pristine Cu(111) against AlN(0001) whose top-layer Al atoms carry NH₂ (75%) or NH₃ (25%), initial uptake of (cyclopentadienyl)trimethoxohafnium with no inhibitor, p_precursor = 10 Pa by transition-state theory on rev-vdW-DF2//r2SCAN+rVV10 (no better than guessing on published processes) (remark: this method missed its lab check on sticking probabilities; first steps on ideal surfaces, not a film's selectivity; the limits are for a further step that takes 1 s or no time; this approach missed its lab check on selectivity; uptake on AlN may be too low) -> lower bound on the uptake rate on Cu(111) relative to that on AlN at 150 °C, as log10 10.7, lower bound on the uptake rate on Cu(111) relative to that on AlN at 250 °C, as log10 6.8, lower bound on the uptake rate on Cu(111) relative to that on AlN at 350 °C, as log10 4.3, maximum log10 ratio of uptake rates, Cu(111) over AlN, at 150 °C (upper bound) 11.9, maximum log10 ratio of uptake rates, Cu(111) over AlN, at 250 °C (upper bound) 9.9, maximum log10 ratio of uptake rates, Cu(111) over AlN, at 350 °C (upper bound) 8.5